Calculated properties

The (001) surface of TaRh [P4/nmm] (11.9 Å film) was studied in HSE06 (remark: doubtful: it includes the strain energy of another functional's geometry), where its surface energy per unit area equals 3.01 J/m^2.
the ZnMg<sub>2</sub>S<sub>2</sub>Se(1 0 0) surface [#36] (17.9 Å film) was studied in r²SCAN, where its surface energy per unit area equals 0.63 J/m^2.
Within WC, the (100) surface of CaAl2Se4 [I422] (7.4 Å film) (remark: doubtful: it includes the strain energy of another functional's geometry) is found to have a surface energy per unit area of 0.18 J/m^2.
Within PBEsol, the (110) surface of Cs2PtF6 [Fm-3m] (12.7 Å film) is found to have a surface energy per unit area of 0.14 J/m^2.
the IrFeTi<sub>2</sub>(1 1 0) surface [#123] (6.3 Å film) was studied in PBEsol, where its surface energy per unit area equals 2.44 J/m^2.
the PtPdSb<sub>2</sub>(10-10) surface [#164] (7.1 Å film) was studied in LDA (remark: doubtful: it includes the strain energy of another functional's geometry), where its surface energy per unit area equals 0.92 J/m^2.
the WSi(1 0 1) surface [#129] (11.0 Å film) was studied in HISS (remark: doubtful: it includes the strain energy of another functional's geometry), where its surface energy per unit area equals 3.00 J/m^2.
Within r²SCAN, the AlZn<sub>4</sub>Sc<sub>5</sub>(1 1 0) surface [#123] (9.3 Å film) is found to have a surface energy per unit area of 1.47 J/m^2.
Within PET-OMat-S (machine-learned potential), the β-NaFeO2-type lithium indium sulfide(1 0 0) surface (3.4 Å film) is found to have a surface energy per unit area of 0.35 J/m^2.
Within PET-OMat-S (machine-learned potential), the (010) surface of V2HfMoO8 [Cmm2] (10.0 Å film) is found to have a surface energy per unit area of 0.70 J/m^2.
the MoGaO<sub>4</sub>F(1 0 0) surface [#129] (6.8 Å film) was studied in r²SCAN (remark: doubtful: it includes the strain energy of another functional's geometry), where its surface energy per unit area equals 0.42 J/m^2.
the hcp gold(11-20) surface [#194] (5.7 Å film) was studied in PBEsol (remark: doubtful), where its surface energy per unit area equals 1.16 J/m^2. Experimentally, Au (Fm-3m) has a mean surface energy of 1.37 J/m² (measurement temperature uncertain).
The (100) surface of Y4NbN5 [I4] (11.2 Å film) was studied in PBEsol, where its surface energy per unit area equals 1.72 J/m^2.
Within PET-MAD-S 1.6 (machine-learned potential), the (0001) surface of Li2ZnSi [P63/mmc] (16.3 Å film) is found to have a surface energy per unit area of 0.42 J/m^2.
Within vdW-DF-C09, the (010) surface of MgPd3P [P21/m] (5.9 Å film) (remark: doubtful: it includes the strain energy of another functional's geometry) is found to have a surface energy per unit area of 1.44 J/m^2.
the Al<sub>3</sub>AuY<sub>3</sub>Si<sub>2</sub>(10-10) surface [#189] (6.0 Å film) was studied in r2SCAN+SOC, where its surface energy per unit area equals 1.17 J/m^2.
the Zn<sub>2</sub>MgS<sub>3</sub>(1 0 0) surface [#36] (5.8 Å film) was studied in HSE06, where its surface energy per unit area equals 0.44 J/m^2.
the CsC<sub>2</sub>N<sub>5</sub>(0 0 1) surface [#15] (15.0 Å film) was studied in LDA (remark: doubtful: it includes the strain energy of another functional's geometry), where its surface energy per unit area equals 0.16 J/m^2.
Within vdW-DF-cx, the (10-11) surface of Ta2N [P-31m] (13.4 Å film) (remark: doubtful: it includes the strain energy of another functional's geometry) is found to have a surface energy per unit area of 3.49 J/m^2.
the InAu<sub>2</sub>Sr(10-10) surface [#194] (4.1 Å film) was studied in WC (remark: doubtful: it includes the strain energy of another functional's geometry), where its surface energy per unit area equals 1.13 J/m^2.
Within HSE06, the (100) surface of CaPd2Sn [Pna21] (3.7 Å film) (remark: doubtful: it includes the strain energy of another functional's geometry) is found to have a surface energy per unit area of 1.00 J/m^2.
Within PET-OMat-S (machine-learned potential), the WCoP<sub>2</sub>(11-20) surface [#194] (4.9 Å film) is found to have a surface energy per unit area of 1.91 J/m^2.
The (11-20) surface of Mn2AuC [R-3m] (4.3 Å film) was studied in HSE03 (remark: doubtful: it includes the strain energy of another functional's geometry), where its surface energy per unit area equals 1.53 J/m^2.
Within r2SCAN+rVV10, the (11-20) surface of NaRhS2 [P-3m1] (10.8 Å film) (remark: doubtful: it includes the strain energy of another functional's geometry) is found to have a surface energy per unit area of 1.27 J/m^2.
the Pt<sub>2</sub>RhB(1 0 0) surface [#59] (6.9 Å film) was studied in HSE12s (remark: doubtful: it includes the strain energy of another functional's geometry), where its surface energy per unit area equals 2.15 J/m^2.
Within HISS, the (0 0 1) surface plane of americium(II) iodide (AmI<sub>2</sub>) [#14] (15.2 Å film) (remark: doubtful: it includes the strain energy of another functional's geometry) is found to have a surface energy per unit area of 0.29 J/m^2.
The (11-20) surface of Ru2CoNi2Al3 [R3m] (4.1 Å film) was studied in HSE06 (remark: doubtful: it includes the strain energy of another functional's geometry), where its surface energy per unit area equals 2.15 J/m^2.
the In<sub>3</sub>PdRu<sub>2</sub>Sc<sub>3</sub>(10-10) surface [#189] (6.6 Å film) was studied in PBEsol, where its surface energy per unit area equals 1.56 J/m^2.
Within r²SCAN, the PtRu(11-20) surface [#166] (8.1 Å film) is found to have a surface energy per unit area of 2.47 J/m^2.
Within HSE06, the AlCoIr<sub>2</sub>(11-20) surface [#156] (6.8 Å film) (remark: doubtful: it includes the strain energy of another functional's geometry) is found to have a surface energy per unit area of 2.27 J/m^2.
Within HSE06, the SnCa<sub>3</sub>Se<sub>4</sub>(1 1 0) surface [#123] (11.8 Å film) is found to have a surface energy per unit area of 0.31 J/m^2.
the AlPdMg<sub>2</sub>(0001) surface [#194] (8.6 Å film) was studied in HSE06 (remark: doubtful: it includes the strain energy of another functional's geometry), where its surface energy per unit area equals 0.83 J/m^2.